Simulation summary

1. MeCHO adsorbed on amorphous Si3N4 with 4.3 NH2 and 4.3 NH per nm², coverage 0.86 per nm², intact: r²SCAN+rVV10 (remark: one small patch, and a learned potential made the glass; the surface is metastable, as it has a lower form; at best metastable, as a reacted form is lower in r2SCAN+rVV10) shortest bond from adsorbate O to surface Si 1.76 Å, shortest bond from adsorbate C to surface N 1.53 Å, largest change in C-O bond length on adsorption 0.191 Å, largest change in C-H bond length on adsorption -0.020 Å, largest change in C-C bond length on adsorption 0.017 Å
2. MeOH adsorbed on bare NiSi(010), in the setting Pnma, whose b is the shortest axis, coverage 0.89 per nm², intact: RPBE (remark: the thin slab distorts; the surface is metastable, as it has a lower form) shortest bond from adsorbate O to surface Si 1.96 Å
3. HCHO on bare CoSi2(111) terminated by a Si-Co-Si trilayer, coverage 0.91 per nm², intact: rev-vdW-DF2 shortest bond from adsorbate O to surface Si 1.76 Å